Calculated properties

[rev-vdW-DF2] TeI4 (space group I41/amd), +2.4% biaxial strain in the (001) plane: calculated band gap = 1.4 eV